Computed values

r²SCAN predicts that tetragonal calcium lanthanum tantalum nitride Ca$_{2}$LaTaN$_{4}$ [I$\bar{4}$m2] (remark: doubtful) has a mean density of states in a window of roughly ±0.2 eV centred on E$_{F}$ of 0.019 states/eV per atom. GGA-PBEsol gives hexagonal tantalum niobium carbide TaNbC$_{2}$ [P$\bar{6}$m2] a mean density of states in a window of roughly ±0.2 eV centred on E$_{F}$ of 0.418 states/eV per atom and an average Fermi velocity of 6.385 10⁵ m/s. GGA-PBEsol predicts that rhombohedral molybdenum nitride Mo$_{3}$N$_{2}$ [R3m] has a mean density of states in a window of roughly ±0.2 eV centred on E$_{F}$ of 0.514 states/eV per atom. GGA-PBE predicts that TaVCo2 [P4/mmm] (on the lattice of TaVRu2) has a mean density of states in a window of roughly ±0.2 eV centred on E$_{F}$ of 0.901 states/eV per atom, an average Fermi velocity of 2.661 10⁵ m/s, a spin polarization near the Fermi level of 45.18 % and a maximum local spin moment of 0.615 μB. WC predicts that CdO [Fm-3m] (at 3 GPa) (remark: doubtful) has a mean density of states in a window of roughly ±0.2 eV centred on E$_{F}$ of 0.041 states/eV per atom. DFT-LDA gives zirconium sulfocarbide MAX phase a mean density of states in a window of roughly ±0.2 eV centred on E$_{F}$ of 0.194 states/eV per atom. GGA-PBE gives trigonal intermetallic IrRhCo$_{8}$ [P3m1] a mean density of states in a window of roughly ±0.2 eV centred on E$_{F}$ of 1.071 states/eV per atom, a spin polarization near the Fermi level of -34.48 % and a maximum local spin moment of 1.800 μB. WC predicts that tetragonal TiLaO$_{2}$S [P4/mmm] has a mean density of states in a window of roughly ±0.2 eV centred on E$_{F}$ of 0.395 states/eV per atom. revPBE gives B2 RuZr [Pm$\bar{3}$m] a mean density of states in a window of roughly ±0.2 eV centred on E$_{F}$ of 0.306 states/eV per atom and an average Fermi velocity of 6.997 10⁵ m/s. r²SCAN predicts that monoclinic Pt$_{3}$PdGe$_{2}$Si$_{2}$ [Pm] has a mean density of states in a window of roughly ±0.2 eV centred on E$_{F}$ of 0.246 states/eV per atom. GGA-PBEsol gives cubic intermetallic CuZn [Pm$\bar{3}$m] (in the unit cell of AuZn) a mean density of states in a window of roughly ±0.2 eV centred on E$_{F}$ of 0.279 states/eV per atom, an average Fermi velocity of 13.14 10⁵ m/s, a directionally averaged bare plasma frequency of 9.080 eV and an orientationally averaged ρλ figure of merit of 7.899 10⁻¹⁶ Ω m². GGA-PBEsol gives Li3Ge [Fm-3m] (remark: doubtful) a mean density of states in a window of roughly ±0.2 eV centred on E$_{F}$ of 0.327 states/eV per atom. optB86b-vdW gives tetragonal intermetallic Co$_{2}$Ni [P4/nmm] a mean density of states in a window of roughly ±0.2 eV centred on E$_{F}$ of 1.120 states/eV per atom, a spin polarization near the Fermi level of -72.91 % and a maximum local spin moment of 1.646 μB. rSCAN predicts that an atomically thin sheet of TiSSe has a mean density of states in a window of roughly ±0.2 eV centred on E$_{F}$ of 0.137 states/eV per atom. GGA-PBE gives cubic intermetallic NiCoAl [F$\bar{4}$3m] a mean density of states in a window of roughly ±0.2 eV centred on E$_{F}$ of 1.547 states/eV per atom, an average Fermi velocity of 1.784 10⁵ m/s, a spin polarization near the Fermi level of -67.07 % and a maximum local spin moment of 0.892 μB. optB88-vdW gives tetragonal PbLi$_{2}$NAs [P4/mmm] (ε$_{biax}$ = +1% in the (001) plane) a mean density of states in a window of roughly ±0.2 eV centred on E$_{F}$ of 0.668 states/eV per atom, a strain energy of 1.468 meV atom⁻¹ and a mean biaxial stress (tension positive) of 1.352 GPa. GGA-PBEsol gives Heusler AlRu$_{2}$Ta a mean density of states in a window of roughly ±0.2 eV centred on E$_{F}$ of 0.036 states/eV per atom, a G$_{VRH}$ of 141.9 GPa, a Hill Young's modulus E$_{H}$ of 360.6 GPa, an elastic constant C$_{11}$ of 461.5 GPa, an elastic constant C$_{12}$ of 162.7 GPa and an elastic constant C$_{44}$ of 137.1 GPa. GGA-PBE predicts that hexagonal yttrium monotelluride [P$\bar{6}$m2] (ε$_{biax}$ = +2.25% in the (0001) plane) has a mean density of states in a window of roughly ±0.2 eV centred on E$_{F}$ of 1.399 states/eV per atom, an average Fermi velocity of 2.589 10⁵ m/s, a strain energy of 8.488 meV atom⁻¹ and a mean biaxial stress (tension positive) of 2.066 GPa. RPBE predicts that trigonal intermetallic Co$_{2}$Cu [P$\bar{3}$m1] has a mean density of states in a window of roughly ±0.2 eV centred on E$_{F}$ of 0.668 states/eV per atom, an average Fermi velocity of 4.133 10⁵ m/s, a spin polarization near the Fermi level of -52.44 % and a maximum local spin moment of 1.730 μB. GGA-PBE gives Cu3Sn [Pmmn] (at 3 GPa) a mean density of states in a window of roughly ±0.2 eV centred on E$_{F}$ of 0.275 states/eV per atom. GGA-PBE predicts that palladium (ε$_{biax}$ = -1% in the (001) plane) has a mean density of states in a window of roughly ±0.2 eV centred on E$_{F}$ of 2.219 states/eV per atom, an average Fermi velocity of 2.831 10⁵ m/s, a strain energy of 1.245 meV atom⁻¹ and a mean biaxial stress (tension positive) of -1.534 GPa. GGA-PBEsol gives rhombohedral intermetallic NiAg [R$\bar{3}$m] (remark: doubtful) a mean density of states in a window of roughly ±0.2 eV centred on E$_{F}$ of 1.020 states/eV per atom. GGA-PBE gives hexagonal niobium molybdenum nitride Nb$_{3}$MoN$_{4}$ [P$\bar{6}$m2] a mean density of states in a window of roughly ±0.2 eV centred on E$_{F}$ of 0.278 states/eV per atom. GGA-PBEsol predicts that orthorhombic hafnium titanium niobium nitride HfTiNb$_{2}$N$_{4}$ [Pmm2] (ε$_{biax}$ = -0.75% in the (001) plane) has a mean density of states in a window of roughly ±0.2 eV centred on E$_{F}$ of 0.417 states/eV per atom, a strain energy of 2.276 meV atom⁻¹ and a mean biaxial stress (tension positive) of -4.391 GPa.